First-principles data

low-density a-InGaZnO4 (ρ = 4.75 g/cm³), O atom (bonded to 2 In and 2 Zn at 2.00 to 2.23 Å), no defects, quench #6; HSE06 on r2SCAN geometries (remark: such values missed their lab check; a learned potential made the glass); ¹⁷O C_Q: -2.58 MHz